rev-vdW-DF2 gives an atomically thin sheet of Cr2Se2Te (180°-twisted bilayer, Te-on-Cr stacking) (remark: doubtful) a work function of 5.43 eV.
HSE06@PBE predicts that AgCsO [Cmcm, no. 63] has a calculated electronic band gap of 2.59 eV.
MACE-MPA-0 (machine-learned potential) gives Ag2CuIn [Pmm2] an average volume per atom of 17.7 Å3/atom.
r²SCAN gives MoWS2Te2 [P3m1, no. 156] a calculated electronic band gap of 0.49 eV.
PBE gives CoRu2Mo [P-6m2, no. 187] a density of states within about 0.4 eV of the Fermi energy of 1.176 states/eV per atom, a spin polarization around the Fermi energy of -5.38 % and a largest local magnetic moment (spin contribution) of 1.340 Bohr magnetons.
r²SCAN gives ordered Hf0.5Ti0.5Si [P21/m, no. 11] an average volume per atom of 15.9 Å3/atom.
rSCAN gives NbTaAsP [Imm2, no. 44] (superlattice with a 1 + 1 repeat) a density of states within about 0.4 eV of the Fermi energy of 0.202 states/eV per atom.
rSCAN predicts that Mn2RhCo [Fm-3m] has a calculated electronic band gap of 0.00 eV.